Calculations on BaRh<sub>2</sub>Sb [R-3m] with DFT-PBEsol yield a θ<sub>D</sub> from elastic constants of 209.1 K.
With DFT-PBEsol, we obtain for PtNiCu<sub>6</sub> [C2/m] a θ<sub>D</sub> from elastic constants of 343.5 K.
With PET-MAD-S 1.6 (machine-learned potential), we obtain for Hf<sub>4</sub>NbMoC<sub>6</sub> [Amm2] a θ<sub>D</sub> from elastic constants of 499.5 K.
With DFT-PBEsol, we obtain for SrIn<sub>5</sub> [Cmmm] a θ<sub>D</sub> from elastic constants of 171.8 K.
With DFT-PBEsol, we obtain for Li<sub>2</sub>BaAsP [Fmm2] a θ<sub>D</sub> from elastic constants of 366.7 K.
Calculations on Sc<sub>2</sub>Mn<sub>2</sub>Ga<sub>2</sub>C [C2/m] with DFT-PBEsol yield a θ<sub>D</sub> from elastic constants of 473.3 K.
Calculations on Sc<sub>2</sub>RhGeSi [C2/m] with DFT-PBEsol yield a θ<sub>D</sub> from elastic constants of 458.6 K.
With DFT-PBEsol, we obtain for TaV<sub>5</sub>C<sub>6</sub> [C2/m] a θ<sub>D</sub> from elastic constants of 844.8 K.